First-principles data

We ran PBEsol on HSE06 geometries on the iron interstitial in c-Si (charge 0, spin 1, about Td symmetry, nucleus: Si with 4 Si at 2.35 to 2.38 Å and 1 Fe at 2.74 Å, 2.74 Å from the atom with the most spin, mean of 6 alike) and found that its net unpaired spin inside the atomic Voronoi polyhedron is -0.011 electrons.